Calculated properties

formula & symmetry & case & method & computed minimum direct energy gap [eV] \\
\hline
AgC$_4$N$_3$ & #46 & under biaxial strain of -0.8% in the (010) plane & HSE06+D3(BJ) & 4.641 \\